* low-density amorphous structure of InGaZnO4 at 5.53 grams per cubic centimetre, In atom (bonded to 4 O and 1 H; to 5 O without the defect; 2.13 Å from the defect) at an O vacancy holding two H (charge +2; as one H on metal and a hydroxyl; the missing O was bonded to 2 In and 2 Zn; nearest metals In at 1.9 Å, In at 2.1 Å, Zn at 2.4 Å, Zn at 3.1 Å and Ga at 3.6 Å): r²SCAN (remark: such values missed their lab check, which had only other elements; a learned potential made the glass) indium-115 quadrupolar coupling C_Q -211 MHz, EFG asymmetry parameter η 0.83
* amorphous In2O3, In atom (bonded to 4 O; 2.65 Å from the defect) at an O vacancy (charge 0; the missing O was bonded to 3 In; nearest metals In at 1.7 Å, In at 2.0 Å, In at 2.6 Å, In at 3.8 Å and In at 3.8 Å): HSE06 on r²SCAN geometries (remark: such values missed their lab check, which had only other elements; a learned potential made the glass; it may ionize in a larger cell) indium-115 quadrupolar coupling C_Q 421 MHz
* amorphous In-Ga-Zn oxide (In:Ga:Zn = 5:1:3), In atom (bonded to 5 O; 3.83 Å from the defect) at an O vacancy (charge +2; the missing O was bonded to 1 Ga and 2 Zn; nearest metals Zn at 2.4 Å, Zn at 2.5 Å, Ga at 2.7 Å, In at 2.9 Å and Ga at 3.4 Å): HSE06 on r²SCAN geometries (remark: such values missed their lab check, which had only other elements; a learned potential made the glass; the sign means little, as η is near 1) indium-115 quadrupolar coupling C_Q -250 MHz
* amorphous In-Ga-Zn oxide (In:Ga:Zn = 3:1:2), In atom (bonded to 6 O at 2.08 to 2.53 Å), defect-free, quenched sample 3: LAK on r²SCAN geometries (remark: such values missed their lab check, which had only other elements; a learned potential made the glass) indium-115 quadrupolar coupling C_Q 208 MHz
* indium gallium oxide (amorphous, 3 In per 1 Ga), In atom (bonded to 6 O at 2.11 to 2.53 Å), quenched structure 4, no defects: LAK on r²SCAN geometries (remark: such values missed their lab check, which had only other elements; a learned potential made the glass) indium-115 quadrupolar coupling C_Q 245 MHz
* amorphous oxide with a metal composition of In:Ga:Zn = 1:1:2, In atom (bonded to 5 O; 2.46 Å from the defect) at interstitial H (charge -1; as a hydroxyl; nearest metals Zn at 2.3 Å, In at 2.5 Å, In at 2.8 Å, Zn at 2.8 Å and Ga at 3.1 Å): HSE06 on r²SCAN geometries (remark: such values missed their lab check, which had only other elements; a learned potential made the glass; it may ionize in a larger cell; metals trap two of the electrons, and in HSE06 such forms are almost never as stable as charge +1; includes a lasting rearrangement of the glass) indium-115 quadrupolar coupling C_Q 286 MHz
* amorphous oxide with a metal composition of In:Ga:Zn = 2:1:2, In atom (bonded to 5 O at 2.05 to 2.17 Å), quenched structure 3, no defects: r²SCAN (remark: such values missed their lab check, which had only other elements; a learned potential made the glass; the sign means little, as η is near 1) indium-115 quadrupolar coupling C_Q 125 MHz, EFG asymmetry parameter η 1
* amorphous oxide with a metal composition of In:Ga:Zn = 3:1:1, In atom (with a share of the trapped electrons; neighbours O at 2.10, 2.16, 2.16, 2.18 and 2.52 Å; nearest metal Ga at 3.19 Å; 2.14 Å from the defect) at an O vacancy (charge 0; the missing O was bonded to 3 In and 1 Ga; nearest metals In at 2.1 Å, In at 2.1 Å, Ga at 2.2 Å, In at 2.4 Å and In at 2.6 Å): LAK on r²SCAN geometries (remark: such values missed their lab check, which had only other elements; a learned potential made the glass; it may ionize in a larger cell) indium-115 quadrupolar coupling C_Q -167 MHz, EFG asymmetry parameter η 0.77
* amorphous In-Ga-Zn oxide (In:Ga:Zn = 2:1:1), In atom (with a share of the trapped electrons; neighbours O at 2.09, 2.20, 2.21 and 2.30 Å; nearest metal In at 2.90 Å; 2.8 Å from the defect) at an O vacancy holding one H (charge -1; as H on metal; the missing O was bonded to 3 In and 1 Zn; nearest metals Zn at 1.9 Å, In at 2.2 Å, In at 2.2 Å, In at 2.8 Å and Zn at 3.5 Å): LAK on r²SCAN geometries (remark: such values missed their lab check, which had only other elements; a learned potential made the glass; it may ionize in a larger cell; metals trap two of the electrons, and in HSE06 such forms are almost never as stable as charge +1) indium-115 quadrupolar coupling C_Q 371 MHz, EFG asymmetry parameter η 0.15